First-principles data

| Compound | Symmetry | Functional | Elastic stiffness c44 [GPa] | ν_VRH |
|---|---|---|---|---|
| Fe₃Pt | I4/mmm, no. 139 | MEAM (force field) | 89.00 | 0.374 |